{"formula": "wz-GaN with a cation-site In concentration of 33.3%", "case": "(0001)-oriented film at +1% biaxial strain, single Ga32In16N48 special quasirandom structure", "xc": "r2SCAN+rVV10", "remark": "this method missed its lab check", "in-plane optical dielectric constant (perpendicular to c)": 6.25, "high-frequency relative permittivity ε_∞ along c": 6.37}
{"formula": "wurtzite-type Al0.75Sc0.25N with zinc substituted on 2.08% and silicon on 2.08% of the cation sites", "case": "fully relaxed Al34Sc12SiZnN48 supercell, one special quasi-random structure", "xc": "r2SCAN+rVV10", "remark": "this method missed its lab check", "in-plane optical dielectric constant (perpendicular to c)": 4.83, "high-frequency relative permittivity ε_∞ along c": 5.04}
{"formula": "wurtzite-type GaN with zinc substituted on 12.5% and tin on 12.5% of the cation sites", "case": "fully relaxed Ga36Zn6Sn6N48 supercell, one special quasi-random structure", "xc": "DFT (LDA)", "remark": "the same calculation in r2SCAN+rVV10 missed its lab check", "in-plane optical dielectric constant (perpendicular to c)": 6.51, "high-frequency relative permittivity ε_∞ along c": 6.81}
{"formula": "wurtzite-type Al0.75Sc0.25N containing O at 6.25% of anion sites and charge-balancing cation vacancies at 2.08% of cation sites", "case": "(0001)-oriented film at +2% biaxial strain, single Al35Sc12N45O3 special quasirandom structure", "xc": "DFT-r2SCAN", "remark": "the same calculation in r2SCAN+rVV10 missed its lab check", "in-plane optical dielectric constant (perpendicular to c)": 4.68, "high-frequency relative permittivity ε_∞ along c": 4.84}
{"formula": "wz-GaN with a cation-site Sc concentration of 16.7%", "case": "(0001)-oriented film at -2% biaxial strain, single Ga40Sc8N48 special quasirandom structure", "xc": "DFT-PBEsol", "remark": "the same calculation in r2SCAN+rVV10 missed its lab check", "in-plane optical dielectric constant (perpendicular to c)": 5.95, "high-frequency relative permittivity ε_∞ along c": 6.23}
{"formula": "wurtzite AlN with Zn on 16.7% of the cation sites and Si on 16.7% of the cation sites", "case": "(0001) film at 0% biaxial strain, one quasi-random Al32Zn8Si8N48 cell", "xc": "DFT-PBEsol", "remark": "the same calculation in r2SCAN+rVV10 missed its lab check", "in-plane optical dielectric constant (perpendicular to c)": 4.86, "high-frequency relative permittivity ε_∞ along c": 5.09}
{"formula": "wurtzite-type GaN with magnesium substituted on 4.17% and silicon on 4.17% of the cation sites", "case": "fully relaxed Ga44Mg2Si2N48 supercell, one special quasi-random structure", "xc": "DFT (LDA)", "remark": "the same calculation in r2SCAN+rVV10 missed its lab check", "in-plane optical dielectric constant (perpendicular to c)": 5.55, "high-frequency relative permittivity ε_∞ along c": 5.72}
{"formula": "wurtzite-type AlN with zinc substituted on 4.17% and germanium on 4.17% of the cation sites", "case": "fully relaxed Al44Zn2Ge2N48 supercell, one special quasi-random structure", "xc": "r2SCAN+rVV10", "remark": "this method missed its lab check", "in-plane optical dielectric constant (perpendicular to c)": 4.30, "high-frequency relative permittivity ε_∞ along c": 4.49}
{"formula": "w-Al0.75Sc0.25N with 6.25% Hf and 2.08% compensating vacancies on the cation sublattice", "case": "(0001)-oriented film at +1% biaxial strain, single Al32Sc12Hf3N48 special quasirandom structure", "xc": "DFT (LDA)", "remark": "the same calculation in r2SCAN+rVV10 missed its lab check", "in-plane optical dielectric constant (perpendicular to c)": 5.40, "high-frequency relative permittivity ε_∞ along c": 5.81}
{"formula": "wz-Al0.67Sc0.33N with a cation-site La concentration of 8.33%", "case": "(0001)-oriented film at +3% biaxial strain, single Al28Sc16La4N48 special quasirandom structure", "xc": "DFT (LDA)", "remark": "the same calculation in r2SCAN+rVV10 missed its lab check", "in-plane optical dielectric constant (perpendicular to c)": 6.00, "high-frequency relative permittivity ε_∞ along c": 6.27}
{"formula": "wurtzite-type AlN containing O at 6.25% of anion sites and charge-balancing cation vacancies at 2.08% of cation sites", "case": "epitaxial (0001) film, in-plane biaxial strain of -3%, Al47N45O3 supercell", "xc": "DFT (LDA)", "remark": "the same calculation in r2SCAN+rVV10 missed its lab check", "in-plane optical dielectric constant (perpendicular to c)": 4.29, "high-frequency relative permittivity ε_∞ along c": 4.56}
{"formula": "wurtzite-type ZnO with sodium substituted on 4.17% and boron on 4.17% of the cation sites", "case": "fully relaxed Zn44Na2B2O48 supercell, one special quasi-random structure", "xc": "DFT-PBEsol", "remark": "the same calculation in r2SCAN+rVV10 missed its lab check", "in-plane optical dielectric constant (perpendicular to c)": 4.97, "high-frequency relative permittivity ε_∞ along c": 5.01}
{"formula": "wurtzite-type AlN with magnesium substituted on 8.33% and hafnium on 8.33% of the cation sites", "case": "(0001)-oriented film at -2% biaxial strain, single Al40Mg4Hf4N48 special quasirandom structure", "xc": "DFT-PBEsol", "remark": "the same calculation in r2SCAN+rVV10 missed its lab check", "in-plane optical dielectric constant (perpendicular to c)": 4.86, "high-frequency relative permittivity ε_∞ along c": 5.18}
{"formula": "wurtzite Al0.75Sc0.25N with Ti on 18.8% of the cation sites and compensating vacancies on 6.25% of the cation sites", "case": "stress-free, one quasi-random Al24Sc12Ti9N48 cell", "xc": "DFT-HSE06", "remark": "the same calculation in r2SCAN+rVV10 missed its lab check", "in-plane optical dielectric constant (perpendicular to c)": 5.35, "high-frequency relative permittivity ε_∞ along c": 5.66}
{"formula": "wz-Al0.75Sc0.25N with a cation-site B concentration of 8.33%", "case": "(0001)-oriented film at 0% biaxial strain, single Al32Sc12B4N48 special quasirandom structure", "xc": "DFT (LDA)", "remark": "the same calculation in r2SCAN+rVV10 missed its lab check", "in-plane optical dielectric constant (perpendicular to c)": 5.30, "high-frequency relative permittivity ε_∞ along c": 5.52}
{"formula": "wurtzite-type GaN with magnesium substituted on 16.7% and hafnium on 16.7% of the cation sites", "case": "(0001)-oriented film at +2% biaxial strain, single Ga32Mg8Hf8N48 special quasirandom structure", "xc": "DFT-PBEsol", "remark": "the same calculation in r2SCAN+rVV10 missed its lab check", "in-plane optical dielectric constant (perpendicular to c)": 6.19, "high-frequency relative permittivity ε_∞ along c": 6.41}